Simulation summary

Q: What does r2SCAN+rVV10 give for Tl6Te3S in C2/m?
A: The mean Bader charge on thallium atoms is 0.42 e, the mean Bader charge on tellurium atoms is -0.52 e and the mean Bader charge on sulfur atoms is -0.93 e.

Task: estimate the r2SCAN meta-GGA result for La3Ni4Si2 in C2/m.
Answer: spectral width of the hyperbolic regime 0.00 eV and average interband contribution to Im(ε) in the 800–2500 nm range 37